DFT results

Crystal	Symmetry	Functional	Computed bandgap energy [eV]
MoCr$_4$Zn	F$\bar{4}$3m, #216	r2SCAN+rVV10	0.00